Computed values

- SrB4O7 [C2]: G0W0 from r2SCAN, before the exciton calculated G₀W₀ quasiparticle gap (excitonic effects neglected) 10.68 eV
- MgNi15Ge4 [P4/mmm]: r2SCAN meta-GGA bulk modulus B 199 GPa
- infinite-layer SrFeO2: r2SCAN+U G 68 GPa, Young's modulus of elasticity 170 GPa
- La2CuSiN4 [C2/m]: r2SCAN meta-GGA total magnetic moment per atom 0.00 Bohr magnetons per atom
- HfFe3Ag2As4 [R-3m]: r2SCAN+rVV10 (remark: the magnetic order is undecided) largest atomic magnetic moment 2.82 μ_B, μ_0M_s 0.43 T, magnitude of the spin polarisation of the Fermi-level density of states 5 %, energy by which FM order is favored over the best competing order 2 meV per magnetic atom
- Y2PtSe5 [C2/m]: r2SCAN+rVV10 V/N 27.2 Å³ per atom
- La3Mg3PdGe2 [P-62m]: r2SCAN meta-GGA V/N 24.6 Å³ per atom
- Mg2Zn2SiN4 [Pbca], ISPIN = 1: r2SCAN meta-GGA calculated bandgap 1.44 eV
- Sc2MoO5 [P21/c]: r2SCAN meta-GGA total magnetic moment per atom 0.00 Bohr magnetons per atom
- NiAl2TiO6 [R3]: r2SCAN+U crystal density 4.59 g/cm3
- MgCu [Pm-3m]: r2SCAN meta-GGA bulk modulus B 77 GPa
- CoPtGa2O6 [I41/acd]: r2SCAN+U V/N 10.6 Å³ per atom
- VCr2CoAs3 [C2/m]: r2SCAN+rVV10 largest atomic magnetic moment 3.22 μ_B, μ_0M_s 0.44 T, magnitude of the spin polarisation of the Fermi-level density of states 80 %, energy by which FM order is favored over the best competing order -20.5 meV per magnetic atom
- Ca4P2Se [I-42d]: r2SCAN meta-GGA calculated bandgap 2.14 eV
- KSrTiRuO6 [F-43m]: r2SCANh total magnetic moment per atom 0.00 Bohr magnetons per atom
- ZnU2O6 [P321]: r2SCAN meta-GGA ΔHf -3.10 eV/atom